- Ta6NbRu5Cu2 in Pm, neutral ruthenium on the copper site (13-fold site), 28-atom cell: PBEsol mean radial shift ⟨Δr⟩ of the defect's first neighbours (negative if inward) 0.007 Å, max. displacement of host atoms 0.079 Å
- Cu2AlGaSe4 in I-4, neutral Cu-on-Al antisite, 40-atom cell: PBE mean radial shift ⟨Δr⟩ of the defect's first neighbours (negative if inward) -0.023 Å, max. displacement of host atoms 0.065 Å
- Ga7AlP2As6 in R3, neutral As vacancy (next to 1 Al and 3 Ga), 32-atom cell: PBEsol mean radial shift ⟨Δr⟩ of the defect's first neighbours (negative if inward) -0.068 Å, max. displacement of host atoms 0.957 Å
- In5P2As2Sb in Cm, neutral indium vacancy (site 5 of 5), 30-atom cell: LDA mean radial shift ⟨Δr⟩ of the defect's first neighbours (negative if inward) -0.553 Å, max. displacement of host atoms 0.649 Å
- Ga2S2Te in I4_1md, neutral sulfur vacancy, 40-atom cell: r2SCAN mean radial shift ⟨Δr⟩ of the defect's first neighbours (negative if inward) 0.043 Å, max. displacement of host atoms 1.048 Å
- InGaPSb in Pmm2, neutral gallium on the phosphorus site, under -1.6% of biaxial strain in the (001) plane (on the ordered crystal's own axes), 32-atom cell: PBE mean radial shift ⟨Δr⟩ of the defect's first neighbours (negative if inward) 0.023 Å, max. displacement of host atoms 0.145 Å
- As2Se3 in C2/m, neutral selenium vacancy (site 1 of 3), 30-atom cell: r2SCAN+D3(BJ) mean radial shift ⟨Δr⟩ of the defect's first neighbours (negative if inward) -0.160 Å, max. displacement of host atoms 0.630 Å
- Ga2AlAs3 in P3m1, neutral aluminum on the gallium site (site 2 of 2), 24-atom cell: PBE mean radial shift ⟨Δr⟩ of the defect's first neighbours (negative if inward) -0.013 Å, max. displacement of host atoms 0.013 Å